Al1 In1 N2 (space group P-4m2, #115), +3% uniaxial strain along [100] by PBEsol+D4 → lowest optical phonon frequency at Γ (imaginary shown as negative) 206.1 cm-1
ZrAuMg4 (space group P6/mmm) by PET-OMAD-S (machine-learned potential) → lowest optical phonon frequency at Γ (imaginary shown as negative) -92.40 cm-1
Ir1 Mo1 Sr1 (space group P4/nmm, #129) by HSE06 hybrid DFT → lowest optical phonon frequency at Γ (imaginary shown as negative) 84.46 cm-1
Hf4 S1 Se1 (space group P-6m2, #187) by PET-MAD-S 1.6 (machine-learned potential) → lowest optical phonon frequency at Γ (imaginary shown as negative) 71.96 cm-1
C15 TiCr2, +2.25% shear strain between [001] and [110] by PET-OMat-S (machine-learned potential) → lowest optical phonon frequency at Γ (imaginary shown as negative) 227.5 cm-1
Ti6PdSb (space group Pm-3) by DFT (PBEsol) → lowest optical phonon frequency at Γ (imaginary shown as negative) 122.7 cm-1, EPC constant λ 0.473, electronic mean free path at room temperature 3.060 nm
S3 Te2 Zn5 (space group C2, #5), +3% uniaxial strain along [010], other dimensions held by DFT (PBEsol) → lowest optical phonon frequency at Γ (imaginary shown as negative) 73.07 cm-1
Cu4 Hf1 W1 (space group F-43m, #216) by DFT (PBEsol) → lowest optical phonon frequency at Γ (imaginary shown as negative) 101.8 cm-1
Ba1 Co2 N2 Pd2 Sr3 (space group Fmmm, #69), +0.5% biaxial strain in the (010) plane by DFT (PBEsol) → lowest optical phonon frequency at Γ (imaginary shown as negative) -34.33 cm-1
InAlPSb (space group P2221), on the lattice of InAlAsSb by HSE06 hybrid DFT → lowest optical phonon frequency at Γ (imaginary shown as negative) 58.19 cm-1
CsKCd2SPo2 (space group Cm), +3.6% biaxial strain in the (001) plane by DFT (PBEsol) → lowest optical phonon frequency at Γ (imaginary shown as negative) 38.84 cm-1
lithium uranate (space group I4/mmm, #139) by DFT (PBEsol) → lowest optical phonon frequency at Γ (imaginary shown as negative) -223.8 cm-1, direction-averaged optical dielectric constant 4.151, directionally averaged long-wavelength refractive index 2.037, birefringence (n_e − n_o) -0.293
Li3Pb (space group Fm-3m), at 3 GPa by HSEsol → lowest optical phonon frequency at Γ (imaginary shown as negative) 232.2 cm-1
Mo2 Ta3 Ti1 (space group P4/mmm, #123) by EAM (force field) → lowest optical phonon frequency at Γ (imaginary shown as negative) 83.94 cm-1
SrMgGaGe2 (space group I-4m2) by PET-MAD-S 1.6 (machine-learned potential) → lowest optical phonon frequency at Γ (imaginary shown as negative) 89.37 cm-1
iron monosilicide (space group P6/mmm, #191) by HSE06 hybrid DFT (remark: doubtful) → lowest optical phonon frequency at Γ (imaginary shown as negative) 169.8 cm-1
GaAl2B2As5 (space group R3m) by MACE-MPA-0 (machine-learned potential) → lowest optical phonon frequency at Γ (imaginary shown as negative) 45.97 cm-1
Fr1 Sc1 Te2 (space group P63/mmc, #194) by HSE06 hybrid DFT → lowest optical phonon frequency at Γ (imaginary shown as negative) 29.67 cm-1
BaCdF4 (space group Cmcm), on the lattice of BaMgF4 by DFT (PBEsol) → lowest optical phonon frequency at Γ (imaginary shown as negative) -121.1 cm-1, direction-averaged optical dielectric constant 2.821, directionally averaged long-wavelength refractive index 1.680
InBN2 (space group P-4m2) by DFT (PBEsol) → lowest optical phonon frequency at Γ (imaginary shown as negative) 246.1 cm-1
Ag1 Au1 In1 Pd1 (space group Pmmm, #47) by DFT (PBEsol) → lowest optical phonon frequency at Γ (imaginary shown as negative) 88.23 cm-1, EPC constant λ 0.335, electronic mean free path at room temperature 11.98 nm
tungsten dioxide (space group Fm-3m, #225) by DFT (PBEsol) → lowest optical phonon frequency at Γ (imaginary shown as negative) -180.1 cm-1
Ga1 Li2 Te4 Tl1 (space group I-4, #82), +1% uniaxial strain along [001] by r2SCAN meta-GGA → lowest optical phonon frequency at Γ (imaginary shown as negative) 40.99 cm-1, direction-averaged optical dielectric constant 7.788, directionally averaged long-wavelength refractive index 2.791
Ba1 H1 O2 V1 (space group P4/mmm, #123) by SOGGA → lowest optical phonon frequency at Γ (imaginary shown as negative) 167.5 cm-1
In2AlSb3 (space group Cmc21) by r2SCAN meta-GGA → lowest optical phonon frequency at Γ (imaginary shown as negative) 36.33 cm-1, isotropic average of the lattice thermal conductivity tensor at room temperature 11.42 W/m·K, isotopically pure lattice thermal conductivity κ_pure at room temperature, averaged over x, y and z 11.48 W/m·K
Cs2SeCl4Br2 (space group I4/mmm), -3% biaxial strain in the (001) plane by DFT (PBEsol) → lowest optical phonon frequency at Γ (imaginary shown as negative) 38.51 cm-1, direction-averaged optical dielectric constant 3.944, directionally averaged long-wavelength refractive index 1.986, birefringence (n_e − n_o) 0.116
yttrium monocarbide (space group R-3m, #166), on the lattice of YB by DFT (PBEsol) → lowest optical phonon frequency at Γ (imaginary shown as negative) -459.7 cm-1
sulphur trioxide (space group P21/c, #14), +2.25% biaxial strain in the (001) plane by SevenNet-l3i5+D3(BJ) (machine-learned potential) → lowest optical phonon frequency at Γ (imaginary shown as negative) 34.23 cm-1
AlPt5P (space group P4/mmm) by HSE06 hybrid DFT → lowest optical phonon frequency at Γ (imaginary shown as negative) 66.28 cm-1
Al3 N2 P1 (space group I-4m2, #119) by PET-MAD-S 1.6 (machine-learned potential) → lowest optical phonon frequency at Γ (imaginary shown as negative) 198.8 cm-1
Al1 Cu1 Ni2 (space group P4/mmm, #123) by DFT-LDA → lowest optical phonon frequency at Γ (imaginary shown as negative) 188.9 cm-1
In1 Ru2 Y3 (space group P4/mmm, #123), +1% biaxial strain in the (110) plane by r2SCAN meta-GGA → lowest optical phonon frequency at Γ (imaginary shown as negative) 62.24 cm-1